Simulation summary

| Crystal | Symmetry | Functional | Shear modulus μ [GPa] | Elastic modulus (E) [GPa] | observed |
|---|---|---|---|---|---|
| Ba2SnSiAs4 | C2/c | r²SCAN | 23 | 58 | - |
| ZrHf₂LuN₅ | Cm, No. 8 | r²SCAN | 71 | 184 | - |
| InGa₃B₄O₁₂ | R3̄, No. 148 | r²SCAN+rVV10 | 106 | 271 | - |
| BeIr₆Y₂ | Fm3̄m, No. 225 | r²SCAN | 95 | 249 | - |
| AlGaFeSe₄ | I4̄, No. 82 | r²SCAN | 22 | 56 | - |
| Mo₆Mg₂GdLiO₁₆ | P3m1, No. 156 | r²SCAN+U | 74 | 191 | - |
| InPt₂K₂ | P3̄m1, No. 164 | r²SCAN+rVV10 | 14 | 35 | - |
| RaB₂O₄ | R3̄, No. 148 | r²SCAN+rVV10 | 14 | 39 | - |
| WZr₂Sc₅N₈ | C2/m, No. 12 | GGA-PBEsol | 178 | 432 | - |
| Zr₂VCo₂IrGeBi₂ | Imm2, No. 44 | r²SCAN | 68 | 176 | - |
| scandium oxysulfide | P6₃/mmc, No. 194 | r²SCAN | 75 | 193 | - |
| Zr₂Sr₃O₆ | Cmc2₁, No. 36 | r²SCAN | 55 | 139 | - |
| alumina | R3̄, No. 148 | r²SCAN | 129 | 329 | Al2O3 (phase not stated): shear modulus 148 GPa (ceramic), Young's modulus 380 GPa (whisker) |
| TiNb15Co16Ge12Si4 | Pm | r²SCAN | 113 | 287 | - |
| Mn₄CrSi₂ | P4/nmm, No. 129 | r²SCAN | 77 | 193 | - |
| Rh₃Ru | Pm3̄m, No. 221 | r²SCAN | 179 | 448 | - |
| GeSi₅ | Pbam, No. 55 | r²SCAN+rVV10 | 61 | 149 | - |
| CsCuThSe3 | Cmcm | r²SCAN | 18 | 44 | - |
| Ta5CN4 | R-3m | r²SCAN | 246 | 599 | - |
| CsHf6N8 | P-3m1 | r²SCAN+rVV10 | 48 | 125 | - |
| TcNi₈Mg₂₇O₃₆ | P4/mmm, No. 123 | r²SCAN+U | 125 | 304 | - |
| CsSe₄S₅ | P1̄, No. 2 | r²SCAN+rVV10 | 7 | 19 | - |
| V₅CoY₆O₂₄ | F222, No. 22 | r²SCAN+U | 51 | 137 | - |
| MgTe₂O₅ | Pbcn, No. 60 | r²SCAN | 40 | 99 | - |
| Hg₂₂Mg₈AgGdTe₃₂ | Cm, No. 8 | r²SCAN+rVV10 | 12 | 33 | - |
| In₂Hf₂N | P6₃/mmc, No. 194 | r²SCAN | 66 | 167 | - |
| TiHf₆N₈ | Fm3̄m, No. 225 | GGA-PBEsol | 184 | 447 | - |
| Sn₄Co₃Sc₉ | Pm3̄m, No. 221 | r²SCAN | 37 | 98 | - |
| Mg₂BaLi₂Si₂ | R3̄m, No. 166 | r²SCAN+rVV10 | 35 | 83 | - |
| PtSeS | P3m1 | r²SCAN+rVV10 | 34 | 82 | - |
| Al₂Zr₂SiTe | Cmcm, No. 63 | r²SCAN+rVV10 | 62 | 153 | - |
| Ni2Ga3 | P-3m1 | r²SCAN | 77 | 196 | - |